## amorphous indium gallium zinc oxide with an atomic ratio of In:Ga:Zn = 4:2:3, In atom (bonded to 5 O; to 6 O without the defect; 2.52 Å from the defect) at an O vacancy (charge +2; the missing O was bonded to 2 In, 1 Ga and 1 Zn; nearest metals Ga at 2.1 Å, In at 2.4 Å, In at 2.5 Å, Zn at 2.7 Å and In at 3.0 Å)
LAK on r2SCAN geometries results
remark: such values missed their lab check, which had only other elements; a learned potential made the glass
¹¹⁵In quadrupole coupling C_Q (eQV_zz/h): -131 MHz

## diamond cubic Si [Fd-3m], As on Si's site next to interstitial C, net spin 1 μB at charge 0 and 0 μB at charge -1
HSE06 + one-dimensional multiphonon theory results
remark: it has rearranged away from the named sites; other routes probably dominate; such values missed their lab check badly, and real capture can be far faster
σ_n(T = 300 K) for direct multiphonon capture of an electron at a defect of charge 0: 3.6e-16 cm²
σ_n(T = 150 K) for direct multiphonon capture of an electron at a defect of charge 0: 1.8e-16 cm²
σ_n(T = 450 K) for direct multiphonon capture of an electron at a defect of charge 0: 6.3e-16 cm²
nonradiative electron capture coefficient at 300 K, direct multiphonon emission, for a center initially in charge state 0: 7.5e-09 cm³/s
thermal activation energy of σ_n near 300 K, electron capture at q = 0: 0.04 eV

## conversion of adsorbed CH3CH(CH)NC(CH3)NCH(CH)CH3 and adsorbed oxygen into adsorbed CH3CH(C)NC(CH3)NCH(CH)CH3 and adsorbed OH on Co(0001)
harmonic transition-state theory on RPBE//rev-vdW-DF2 results
base-10 logarithm of the per-site forward rate constant in s⁻¹ at 200 °C and unit coverages: 0.6
base-10 logarithm of the per-site forward rate constant in s⁻¹ at 300 °C and unit coverages: 2.8
base-10 logarithm of the per-site forward rate constant in s⁻¹ at 400 °C and unit coverages: 4.4
lg(k_rev/s⁻¹) at 300 °C, site-normalised, unit coverages: 3.7

## gas-phase dissociative ionization e⁻ + MoCpMe(CO)3 → MoMe(CO)3 + Cp⁺ + 2 e⁻
B2GP-PLYP-D3(BJ)//ωB97X-D3(BJ) results
remark: not checked against measurements
thermochemical threshold E_th(0 K): 12.66 eV

## reaction NH2I(g) + e⁻ → NH2(g) + I⁻(g)
B2GP-PLYP-D3(BJ)//ωB97X-D3(BJ) results
remark: not checked against measurements
thermochemical threshold E_th(0 K): -1.18 eV

## CH4 adsorbed on Al-terminated θ-CuAl2(001)
optB88-vdW//rev-vdW-DF2 results
remark: the same calculation in rev-vdW-DF2 missed its lab check on binding energies
free energy of adsorption with harmonic vibrational contributions at 200 °C and 10 Pa: 0.63 eV
free energy of adsorption with harmonic vibrational contributions at 300 °C and 10 Pa: 0.78 eV
free energy of adsorption with harmonic vibrational contributions at 400 °C and 10 Pa: 0.92 eV

## N_O in amorphous In-Ga oxide (In:Ga = 1:2), O site originally coordinated by two Ga at 1.84 and 1.88 Å and one In at 2.17 Å
HISS results
remark: a learned potential made the glass; not checked against measurements, and a related check on crystals missed; a single hole may be bound too weakly; one site in one model; includes a lasting rearrangement of the glass
effective correlation energy U_eff: -0.08 eV

## Ru [Fm-3m], Ga on Ru's site at the coherent twin boundary on (111)
DFT (r2SCAN) results
gallium Bader net charge at the nearest site to the fault plane: 0.42 e
shortest interatomic distance from Ga at the site adjacent to the fault plane (closest site): 2.681 Å
net atomic charge of Ga from Bader analysis, far from the fault: 0.39 e
d_NN(Ga) far from the fault: 2.72 Å
relaxation volume far from the fault: 1.2 Å^3

## magnesium monoxide (MgO), zinc interstitial defect, lowest-energy structure on the migration pathway
DFT (r2SCAN) results
remark: not checked against measurements
isotropic elastic dipole in charge state +2 with the Fermi level at the VBM (positive for lattice expansion): 25.1 eV

## α-aluminum(III) oxide [R-3c, No. 167], zirconium on the aluminum site, +1 charge state, excluding phonon scattering by free carriers, isotropic average
r2SCAN + T-matrix and Boltzmann transport results
remark: this method missed its lab check on dopants that give free carriers; the defect's scattering is probably a little low
lattice contribution to the thermal conductivity at 300 K with 1 × 10¹⁷ defects per cm³: 39.5 W/m·K
κ_lat(300 K) at a defect concentration of 1×10¹⁸ cm⁻³: 39.3 W/m·K
lattice thermal conductivity κ_l (300 K, 1e19 defects/cm³): 37.3 W/m·K
κ_L at 300 K with 1 × 10²⁰ defects/cm³: 28.8 W/m·K
300 K lattice thermal conductivity at a defect density of 1E21 cm-3: 14.3 W/m·K

## cubic CsHgCl3, r2SCAN-relaxed structure
PBEsol + Boltzmann transport with a constant relaxation time results
remark: the same calculation in r2SCAN missed its lab check on Hall coefficients for a constant mean free path; without dispersion, so weakly bound layers or chains may lie too far apart; its Fermi surface is small, so slight doping could change this greatly; it has a gap, or nearly one, in some functional, so may be no metal; may not be converged
weak-field ordinary Hall coefficient at 295 K: -164 ×10⁻¹⁰ m³/C

## gaseous BH(NEt2), name: (diethylamido)hydridoboron
CCSD(T)//ωB97X-D3(BJ) results
remark: not checked against measurements
vertical ionisation energy (VIE): 7.33 eV
adiabatic ionization potential: 6.07 eV